Calculated properties

Calculations on tantalum(V) nitride (No. 44) (+3% biaxial strain in the (001) plane) with r²SCAN yield a hole effective mass (harmonic mean over directions) of 1.175 m₀ and an average in-plane stress (σxx + σyy)/2 (tensile > 0) of 14.61 GPa.

With vdW-DF-cx, we obtain for NaMgLaMoO6 (F-43m) (remark: doubtful) a hole effective mass (harmonic mean over directions) of 1.516 m₀.

Calculations on beta-lead fluoride (-2.4% biaxial strain in the (001) plane) with GGA-PBEsol (remark: doubtful) yield a hole effective mass (harmonic mean over directions) of 3.211 m₀.

Calculations on GeSiO₄ (No. 20) with r²SCAN yield a hole effective mass (harmonic mean over directions) of 2.583 m₀.

Calculations on TiSiO4 (P-3m1) (at 2 GPa) with GGA-PBE yield a hole effective mass (harmonic mean over directions) of 1.149 m₀.

With GGA-PBE, we obtain for InGa₂AlO₆ (No. 8) (at 3 GPa) (remark: doubtful) a hole effective mass (harmonic mean over directions) of 5.115 m₀.

With LDA, we obtain for GeSi₇ (No. 160) (-1.5% biaxial strain in the (0001) plane) (remark: doubtful: the gap is so narrow that the bands may be inverted) a hole effective mass (harmonic mean over directions) of 0.206 m₀.

With GGA-PBEsol, we obtain for Hf₂ZrSnO₈ (No. 12) (remark: doubtful) a hole effective mass (harmonic mean over directions) of 0.903 m₀.

With GGA-PBE, we obtain for Li3Te4SbO12 (P1) a hole effective mass (harmonic mean over directions) of 2.230 m₀.

With LAK, we obtain for SnSi₇C₈ (No. 8) a hole effective mass (harmonic mean over directions) of 0.716 m₀.

With GGA-PBE, we obtain for ScInN2 (R-3m) (+1.5% uniaxial strain along [0001]) a hole effective mass (harmonic mean over directions) of 0.428 m₀, an E_strain of 2.624 meV/atom and a stress along the uniaxial loading direction (positive for tension) of 4.582 GPa.

Calculations on Mo2SeTe3 (P3m1) (-1.5% biaxial strain in the (0001) plane) with PBE+D3(BJ) yield a hole effective mass (harmonic mean over directions) of 2.564 m₀, an E_strain of 5.937 meV/atom and an average in-plane stress (σxx + σyy)/2 (tensile > 0) of -2.735 GPa.

With GGA-PBEsol, we obtain for tin nitride (No. 220) (remark: doubtful: the gap is so narrow that the bands may be inverted) a hole effective mass (harmonic mean over directions) of 0.887 m₀.

Calculations on Li8PbO6 (R-3) with r²SCAN (remark: doubtful) yield a hole effective mass (harmonic mean over directions) of 1.586 m₀.

Calculations on SnSiO₄ (No. 4) with r²SCAN (remark: doubtful) yield a hole effective mass (harmonic mean over directions) of 5.284 m₀.

Calculations on B3N2P (Amm2) with PBE+D4 (remark: doubtful) yield a hole effective mass (harmonic mean over directions) of 0.258 m₀.

Calculations on NaKTaNbO₆ (No. 146) with LDA+U (remark: doubtful) yield a hole effective mass (harmonic mean over directions) of 1.879 m₀.

With LDA, we obtain for YLaAl₂O₆ (No. 164) (on the lattice of YLuAl2O6) a hole effective mass (harmonic mean over directions) of 1.621 m₀.

With LDA, we obtain for GeSi₅C₆ (No. 157) a hole effective mass (harmonic mean over directions) of 0.715 m₀.

Calculations on Pb₂Hg₃SeTe₄ (No. 44) with GGA-PBEsol yield a hole effective mass (harmonic mean over directions) of 0.739 m₀.

With GGA-PBE, we obtain for CsAg₃O₂ (No. 164) a hole effective mass (harmonic mean over directions) of 0.768 m₀.

Calculations on a free-standing 2D crystal of ZnCdP₂S₆ with GGA-PBE yield a hole effective mass (harmonic mean over directions) of 0.703 m₀.

Calculations on Pb₂InVO₆ (No. 25) with LDA yield a hole effective mass (harmonic mean over directions) of 0.573 m₀.

With GGA-PBE, we obtain for Cs₄RhAgC₄ (No. 164) a hole effective mass (harmonic mean over directions) of 4.572 m₀.